[DFT-r2SCAN] AlN, Y_Al–Va_Al center, net magnetization 2 μB (q = -1), 1 μB (q = -2), metastable geometry for q = -2 (remark: from an extrapolated curve; such barriers missed their lab check, and real ones can be far lower): Eb,p (classical, CC diagram, q = -2 before capture) = 1.61 eV
[PBEsol on HSE06 geometries] GaN, Ti_i defect, charge +3, spin 1/2, about Cs symmetry, nucleus: Ga with 4 N at 1.93 to 2.10 Å, 6.31 Å from the atom with the most spin: CQ(⁶⁹Ga) = 33.8 MHz, N↑ − N↓ in the atom's Voronoi cell = 0.001 electrons
[transition-state theory on r2SCAN+rVV10] amorphous Si3N4, surface groups: 4.3 NH2/nm² + 4.3 NH/nm², reaction N-H* + Hf(NMe2)4 → N-Hf(NMe2)3* + HNMe2 (Hf(NMe2)4 = tetrakis(dimethylamido)hafnium) at a full inhibitor layer of hexafluoroacetylacetone (enol) (bound by Hhfac + NH2* → C5HO2F6* + NH3; 1.7 per nm²), less one molecule per cell,, 1.16 nm² slab cell, gas phase at 10 Pa (remark: not checked against measurements; its edge-sharing tetrahedra may be unusually reactive; one patch of a glass that a learned potential made; the slab has a lower form; with estimated vibrations): Arrhenius activation energy of the reaction from the adsorbed state at 250 °C = 0.45 eV, log10(ν / s⁻¹) of the reaction out of the adsorbed state at 250 °C = 10.7, log10[k(250 °C)/s⁻¹] for the adsorbed precursor state reacting = 6.4, common logarithm of the rate coefficient for the reverse process (per second) at 250 °C = 8.0, log10 of the reaction probability per surface collision at 250 °C = -3.7
[DFT-r2SCAN] amorphous In-Ga-Zn-O (In:Ga:Zn = 1:1:4), O atom (bonded to 3 Zn; 3.76 Å from the defect) at an O vacancy (charge 0; the missing O was bonded to 1 In, 1 Ga and 2 Zn; nearest metals Ga at 1.6 Å, Zn at 1.7 Å, In at 2.4 Å, Zn at 2.6 Å and Zn at 3.3 Å) (remark: not checked against measurements; a learned potential made the glass; with the core hole its sign may differ): initial-state O 1s binding energy relative to the average for oxygen in the defect-free film = -0.35 eV, initial-state chemical shift of the O 1s XPS binding energy from the same atom's defect-free value = -0.06 eV
[rev-vdW-DF2] the reaction Ru(cymene)(tmm)(g) + 28 O3(g) → Ru(s) + 14 CO2(g) + 10 H2(g) + 28 O2(g), cymene: p-cymene, tmm: trimethylenemethane (remark: this method missed its lab check, putting depositions too far uphill): electronic energy of reaction = -91.27 eV, Gibbs free energy of reaction at 200 °C and 1 bar partial pressure of each gas = -107.43 eV, Gibbs free energy of reaction at 300 °C and 1 bar partial pressure of each gas = -110.52 eV, Gibbs free energy of reaction at 400 °C and 1 bar partial pressure of each gas = -113.58 eV
[PBE0-D3(BJ)/SMD//B3LYP-D4] water attack facilitated by H3PO4(aq) on the SiN_x model cluster Si(OH)3-NHSi(OH)3 with rupture of the Si–N bond, 3 additional explicit water molecules, 1 M etchant, associative mechanism (remark: this method missed its lab check): ΔGRC relative to isolated reactants (T = 25 °C) = 9.6 kJ/mol, Gibbs free energy of the first transition state (Si-O bond formation) relative to the separated reactants at 25 °C = 43.2 kJ/mol, free energy ΔG of the reaction intermediate referenced to infinitely separated reactants (adduct, 25 °C) = 21.6 kJ/mol, ΔG(separated reactants → product complex) at 25 °C = -47.6 kJ/mol
[rev-vdW-DF2] additional CO on Mo(110) already covered with 10.7 CO/nm², supercell area of 1.12 nm²: total net Bader charge summed over the adsorbate atoms = -0.42 e, work function change upon adsorption, ΔΦ = 0.12 eV, maximum harmonic vibrational wavenumber of the adsorbate = 1887 cm-1
[r2SCAN ΔSCF on r2SCAN+rVV10 geometries] F-terminated amorphous Al2O3 (7.2 F nm⁻²), Cl atom (bonded to Al, and to Al of the surface) of intact adsorbed AlMe2Cl, 0.90 nm⁻² coverage (remark: not checked against measurements; one small patch, and a learned potential made the glass; the surface is metastable, as it has a lower form; a bond of the surface opens): core-level Cl 2p3/2 binding-energy shift (relative to Cl bonded to Al in gaseous AlMe2Cl) = 0.50 eV, initial-state part of the Cl 2p3/2 shift (relative to Cl bonded to Al in gaseous AlMe2Cl) = 1.46 eV, final-state (screening) part of the Cl 2p3/2 shift (relative to Cl bonded to Al in gaseous AlMe2Cl) = -0.96 eV
[DFT-PBEsol] zinc-blende SiGe, migration of the Ta interstitial, an ordered alloy, path: the lowest for long-range travel, charge 0 (remark: a change of spin could lower the barrier; not checked against measurements): lowest principal value of the elastic dipole difference, saddle point minus orientation-averaged ground state (positive = expansive) = 7.3 eV, ΔP2 (ΔP1 ≤ ΔP2 ≤ ΔP3), principal values of the saddle-point elastic dipole minus the orientation-averaged ground-state dipole, positive = expansive = 7.3 eV, maximum eigenvalue of the elastic dipole difference P_saddle − ⟨Pgs⟩, with ⟨ ⟩ the average over orientations (positive = expansive) = 11.8 eV
[DFT-HSE06] O-deficient site (V_O) with 2 H added, close to the a-Al2O3/a-InGaZn4O7 interface, at a depth of 2.2 Å in amorphous InGaZn4O7 from interface 1 (remark: one site in one model; the glass itself may hold the carrier; this method missed its lab check): (+2/0) charge transition level above the VBM of amorphous InGaZn4O7 = 2.46 eV
[ωB97M-V/SMD//B3LYP-D4] transition state in the aqueous cleavage of the Ge-H bond of GeH(GeH3)2-H (a cluster model of germanium) by F⁻, 6 further explicit waters, etchant at 1 mol/L, direct path with no adduct; at this point: Ge-F forms, Ge-H breaks and H transfer: Wiberg index of the scissile Ge–H bond to the leaving group = 0.20, partial charge on the central Ge from IAO population analysis = 0.51 e, partial charge on the leaving hydrogen from intrinsic atomic orbital analysis = -0.23 e, Wiberg bond index of the forming Ge–F bond = 0.43
[r2SCAN+rVV10//rev-vdW-DF2] cyclo[CCCCHCHCH] adsorbed on Al-terminated Al3Ti(110) (remark: the same calculation in rev-vdW-DF2 missed its lab check): reaction energy of formation from gaseous CH4 and gaseous H2 = 8.58 eV
[HSE06 on r2SCAN geometries] amorphous In-Ga-Zn-O (In:Ga:Zn = 4:2:3), O atom (bonded to 2 In and 1 Ga; 3.31 Å from the defect) at an O vacancy holding one H (charge +1; as H on metal; the missing O was bonded to 2 In and 2 Ga; nearest metals Ga at 1.8 Å, Ga at 2.1 Å, In at 2.5 Å, In at 2.5 Å and Zn at 3.2 Å) (remark: such values missed their lab check; a learned potential made the glass): C_Q(¹⁷O) = 5.29 MHz
[transition-state theory on r2SCAN+rVV10 (no better than guessing on published processes)] clean W(110) vs. amorphous SiO2 with 4.1 OH/nm², initial uptake of trimethylaluminium with no inhibitor, partial pressure of the precursor: 10 Pa (remark: this method missed its lab check on sticking probabilities; first steps on ideal surfaces, not a film's selectivity; one patch of a glass that a learned potential made; the slab has a lower form; this approach missed its lab check on selectivity; uptake on W(110) may be too high): orders of magnitude by which uptake on W(110) is faster than on SiO2 at 150 °C = 0.0, orders of magnitude by which uptake on W(110) is faster than on SiO2 at 250 °C = 0.0, orders of magnitude by which uptake on W(110) is faster than on SiO2 at 350 °C = 0.0
[r2SCAN+rVV10//rev-vdW-DF2] C2H4* → CH2CH* + H* on Ir(111) precovered with 3.9 CH3C/nm², supercell area of 1.03 nm² (remark: not checked against measurements): ΔrE for separately adsorbed species = -0.20 eV
[r2SCAN+rVV10] otherwise clean silicon (001)-(2×1) surface, reaction PCl2* → PCl* + Cl* (decomposition of an adsorbed fragment; the group's Cl moves to a surface Si atom that is two bonds from its site, and its P atom bonds to a surface Si atom that is two bonds from its site) at the two atoms of one dimer (Si-PCl2 and Si-Cl), 2.36 nm² supercell (remark: this method missed its lab check on barriers; a bare dimer is flat rather than buckled in some state): barrier height = 0.24 eV, reverse barrier height Eb,rev = 1.27 eV
[r2SCAN on r2SCAN+rVV10 geometries] unsupported 3-cation-layer ZrO2 (100) slab cleaved from the tetragonal P42/nmc phase, Miller indices referred to a 3.6 × 3.6 × 5.2 Å cell, clean surface (remark: not checked against measurements): parent bulk phase energy with the monoclinic (P21/c) bulk set to zero = 79.8 meV per cation
[DFT-r2SCAN] wurtzite AlN with Li on 8.33% of the cation sites and Hf on 16.7% of the cation sites, stress-free, one quasi-random Al36Hf8Li4N48 cell: stiffened longitudinal acoustic velocity along c = 7.72 km/s
[ωB97M-V//ωB97X-D3(BJ)] exit-channel complex of the gas-phase TiF4 + AlH(CH3)2 → TiHF3 + Al(CH3)2F ligand exchange, total electron spin 0 (remark: not checked against measurements): enthalpy minus the summed enthalpies of the isolated reactants, all at 298 K = -122.5 kJ/mol
[RPBE//r2SCAN+rVV10] clean strained Si(001)-(2×1), ε∥ = −1.5%, reaction In (adatom) + Si (top layer) → In (top layer) + Si (adatom) (an adatom's exchange into the top layer), 2.29 nm² supercell (remark: not checked against measurements): barrier height = 1.69 eV, reverse barrier height Eb,rev = 0.64 eV
[DFT-HSE06] Ti-doped polar orthorhombic HfO2 (Pca2₁) with Ti on 9.38% of cation sites, 0 GPa, Hf29Ti3O64 quasirandom supercell, single configuration (remark: not checked against measurements): calculated Eg (counting any defect levels) = 4.82 eV
[r2SCAN+rVV10] 3-hexyne adsorbed on 4H-SiC(0001), with one OH on each top Si atom, coverage 1.02 per nm², intact (remark: not checked against measurements; an idealized termination): binding energy to the surface (negative if bound) = -0.53 eV
[ωB97M-V//ωB97X-D3(BJ)] the gas-phase dissociation NiF⁻ → Ni + F⁻ (remark: not checked against measurements; a ground state's spin is unsure; an electronic state is unsure): energy change on dissociation at 0 K = 2.58 eV
[r2SCAN-D4/SMD//B3LYP-D4 with 12 explicit outer waters] CH4N5⁺ = CH3N5 + H⁺ in aqueous solution, ligand, in any protonation state: 5-aminotetrazolate (remark: the method's mean absolute error on like measurements is 2.0 log units; a structure keeps a stray imaginary mode): acid ionization constant (pK_a) at 25 °C = -0.3
[LAK with a full core hole on r2SCAN geometries] amorphous In-Ga-Zn-O (In:Ga:Zn = 5:1:6), O atom (neighbours Zn at 1.97 Å (which has 4 O), Zn at 1.97 Å (4 O), In at 2.09 Å (5 O), In at 2.15 Å (5 O)), defect-free quenched configuration #2, spectral broadening 1 eV, measured ZnO peak used as the energy calibration standard (remark: not checked against measurements; a learned potential made the glass): maximum cross-section σ_max of the 1st of 4 O K-edge absorption peaks = 0.81 Mb, O K-edge absorption cross section at the 2nd of 4 peaks = 1.03 Mb, maximum cross-section of the 3rd of 4 peaks in the O K-edge absorption spectrum = 0.96 Mb, peak absorption cross section σ_peak at the oxygen K edge (4th peak out of 4) = 0.42 Mb
[r2SCAN + harmonic transition-state theory] near-interface Si dangling bond with two Si and one O back-bonds at SiO2 on Si-strained Si0.75Ge0.25(001), 0.7 Å into the Si0.75Ge0.25 from interface 2, total charge +1, reaction: Si-H + H in a bond of the channel → bare Si + H2 (remark: one path at one site in one model; the H2 is bound to the site; only H's modes are counted; no tunnelling; the same calculation in HSE06 missed its lab check): ratio of forward rate constants for H and D, kf(H)/kf(D), at 125 °C = 3.4, ratio of forward rate constants for H and D, kf(H)/kf(D), at 400 °C = 2.1, KIE (kH/kD) of the reverse reaction at 125 °C = 4.2, KIE (kH/kD) of the reverse reaction at 400 °C = 2.6
[transition-state theory on r2SCAN+rVV10] a-InGaZnO4 (6.9 OH/nm²), reaction [C6H6N]* + MoO2Cl2 → Cl* + [C6H6N]MoO2Cl at a full inhibitor layer of aniline (bound by aniline + OH* → C6H6N* + H2O; 4.3 per nm²), less one molecule per cell,, 1.16 nm² slab cell, gas phase at 10 Pa (remark: not checked against measurements; an unconfirmed saddle; one patch of a glass that a learned potential made; the slab has a lower form; with estimated vibrations): Arrhenius activation energy of the reaction from the adsorbed state at 400 °C = 0.77 eV, log10(ν / s⁻¹) of the reaction out of the adsorbed state at 400 °C = 13.2, log10[k(400 °C)/s⁻¹] for the adsorbed precursor state reacting = 7.4, log10 of the reaction probability per surface collision at 400 °C = -5.0
[DFT-PBEsol] Si on Mo's site in a stack of amorphous Al2O3 between Mo(110) electrodes, topmost electrode plane facing the oxide at interface 1, 3 Al + 10 Mo ligands, Ns = 8.9×10¹³ cm⁻² (remark: one site in one model): net Bader charge of the Si atom = -0.63 e
[scalar-relativistic r2SCAN] single gas-phase pair of neutral Y and Hf atoms, lowest state found, E_int/Vnn, with Vnn the nuclear repulsion energy (remark: not checked against measurements): Coulomb screening factor for atoms 0.35 Å apart = 0.0821, Coulomb screening factor for atoms 0.4 Å apart = 0.0643, Coulomb screening factor for atoms 0.45 Å apart = 0.0510, Coulomb screening factor for atoms 0.5 Å apart = 0.0403, Coulomb screening factor for atoms 0.6 Å apart = 0.0252, Coulomb screening factor for atoms 0.7 Å apart = 0.0166
[B2GP-PLYP-D3(BJ)//ωB97X-D3(BJ)] SeOCl⁺ formation from gas-phase SeO2Cl (e⁻ + SeO2Cl → SeOCl⁺ + O + 2e⁻) (remark: not checked against measurements): thermochemical threshold at 0 K = 11.78 eV
[RPBE//rev-vdW-DF2] CCN adsorbed on Rh(111) (remark: the same calculation in rev-vdW-DF2 missed its lab check): formation energy relative to CH4(g), NH3(g) and H2(g) = 4.28 eV
[HSE06 on r2SCAN geometries] amorphous In-Ga-Zn-O (In:Ga:Zn = 2:1:2), O vacancy holding one H (charge 0; as H on metal; the missing O was bonded to 2 In and 2 Zn; nearest metals Zn at 1.9 Å, In at 2.1 Å, In at 2.3 Å, Zn at 2.4 Å and Ga at 2.7 Å) (remark: not checked against measurements; a learned potential made the glass; it may ionize in a larger cell; this form is never the stable one in HSE06): standard deviation of the complete electron paramagnetic resonance line shape from hyperfine coupling to indium, gallium and hydrogen nuclei = 104.0 mT, second-moment width √M2 of the full In, Ga and H ESR hyperfine envelope omitting the nucleus with the largest share of M2 = 11.3 mT, normalized participation ratio of the spin density (~160-atom cell) = 0.035